First-principles data

Mo4S5Se3 in Cm, -3.6% biaxial strain in the (100) plane
functional: PET-MAD-S 1.6+D3(BJ) (machine-learned potential)
strain energy per atom: 40.44 meV/atom
avg. in-plane stress (+ = tension): -9.809 GPa

rutile GeO2 in P42/mnm, (001) biaxial strain, ε = +1%
functional: r2SCAN
strain energy per atom: 2.141 meV/atom
avg. in-plane stress (+ = tension): 4.065 GPa

GaAl4As5 in R3m, +1% biaxial strain in the (11-20) plane, other dimensions held
functional: PET-OMat-S (machine-learned potential)
strain energy per atom: 2.365 meV/atom
avg. in-plane stress (+ = tension): 1.557 GPa

Pb2Sn2SeSTe2 in Pm, (001) biaxial strain, ε = +1%
functional: PET-OMAD-S (machine-learned potential)
strain energy per atom: 0.919 meV/atom
avg. in-plane stress (+ = tension): 0.483 GPa

WMo3N2 in Imm2, (100)-plane biaxial strain: +1.6%, cell clamped out of plane
functional: PET-OMat-S (machine-learned potential)
strain energy per atom: 13.21 meV/atom
avg. in-plane stress (+ = tension): 10.22 GPa

PbZn3Se2Te2 in Cm, (010) biaxial strain, ε = +1.2%
functional: PBE+D3
strain energy per atom: 1.570 meV/atom
avg. in-plane stress (+ = tension): 0.662 GPa

Bi3Te2Se in P3m1, (0001) biaxial strain, ε = -2.4%
functional: GFN1-xTB (tight binding)
strain energy per atom: 6.164 meV/atom
avg. in-plane stress (+ = tension): -1.384 GPa

Fe3Co2Pt in P4/mmm, (001)-plane biaxial strain: -2.25%, cell clamped out of plane
functional: PBEsol
remark: doubtful
strain energy per atom: 16.21 meV/atom